MgZnSi₂O₆ (space group C2/c), (001) surface, 5.0 Å film / r2SCAN / electron affinity: 2.63 eV
Pb4S3Te (space group Amm2), neutral Te vacancy, 32-atom cell, from the pure elements / r2SCAN / formation energy: 2.07 eV
FeIr₆Pt (space group P4/mmm), Co substituting for Ir (next to 2 Fe, 8 Ir and 2 Pt), 1 in 24 / MACE-MPA-0 (machine-learned potential) / substitution energy: 0.04 eV
Pt₂AuAg₃ (space group P3̄m1), (0001) surface, 14.1 Å film / HSE06 / work function: 4.80 eV